crystal  space group  case  method  remark  result
ordered Hf0.5Zr0.5O2  P-1  Fe(i), atomically ordered alloy  r²SCAN  a lower state may be missing  μ_Fe in the PAW sphere at defect charge state q = +3 2.67 Bohr magnetons; μ_Fe in the PAW sphere at defect charge state q = 0 2.49 Bohr magnetons; μ_Fe in the PAW sphere at defect charge state q = -1 1.55 Bohr magnetons
beta-Ga2O3  C2/m  interstitial Fe  r²SCAN  a lower state may be missing  μ_Fe in the PAW sphere at defect charge state q = +4 1.83 Bohr magnetons; μ_Fe in the PAW sphere at defect charge state q = +3 4.05 Bohr magnetons; μ_Fe in the PAW sphere at defect charge state q = +2 3.48 Bohr magnetons; μ_Fe in the PAW sphere at defect charge state q = +1 2.86 Bohr magnetons
wurtzite aluminum nitride  P63mc  Fe(i)  r²SCAN  a lower state may be missing  μ_Fe in the PAW sphere at defect charge state q = +1 2.62 Bohr magnetons; μ_Fe in the PAW sphere at defect charge state q = 0 1.85 Bohr magnetons; μ_Fe in the PAW sphere at defect charge state q = -1 1.02 Bohr magnetons
ordered Ga0.125Al0.875N  Cm  Fe(Al), ordered alloy, Wyckoff position 2a, coordinated by 4 N at an average distance of 1.90 Å  r²SCAN  -  μ_Fe in the PAW sphere at defect charge state q = 0 3.90 Bohr magnetons; μ_Fe in the PAW sphere at defect charge state q = -1 3.42 Bohr magnetons